compound	symmetry	case	functional	DFT-PBEsol per-axis ⟨u²⟩^(1/2) of Ba at T = 298 K [Å]
Li4BaAl	R-3m	element: Ba	PBEsol, harmonic	0.179